DFT results

Formula & Symmetry & System & Functional & Cell volume per atom [Å³ per atom] \\
\hline
Pt₃TaSe₈ & No. 10 & biaxially strained by +3.6% in the (100) plane & PBE+D3(BJ) & 21.4 \\
Ti₂HfBa₃O₉ & No. 38 & - & r2SCAN & 13.6 \\
Sn₄Ag₂HfCa & No. 123 & - & PBEsol & 21.9 \\
TaWSn2S8 & Pmm2 & - & r²SCAN+rVV10 & 21.4 \\
B6N5P & Cm & -2.4% biaxial strain in the (001) plane & PBE & 6.6 \\
Zr3N2O3 & Cmcm & -1.2% biaxial strain in the (001) plane & SevenNet-0 (machine-learned potential) & 14.6 \\
PbAl2ZrO6 & P4/mmm & - & SCAN & 10.1 \\
Ga₂InScO₆ & No. 164 & biaxially strained by -2% in the (10-10) plane & PBE & 11.5 \\
Zr₂HfGeO₈ & No. 82 & biaxially strained by +0.5% in the (001) plane & MACE-MPA-0 (machine-learned potential) & 11.3 \\
ZnCdO₂ & No. 115 & biaxially strained by +0.5% in the (100) plane & PBE & 14.6 \\
Fe6CoPt & P4/mmm & -3.6% uniaxial strain along [110] & EAM (force field) & 11.4 \\
Hg3Al & I4/mmm & - & PBE & 23.9 \\